formula & space group & system & theory & result \\
\hline
germanium selenide & - & 2D sheet, under an in-plane biaxial strain of +3% & HSEsol & electron affinity 3.5 eV \\
cubic Co4NbTi & F-43m, #216 & biaxial ε_∥ = +3%, (110) plane & revPBE & theoretical band gap 0.0 eV \\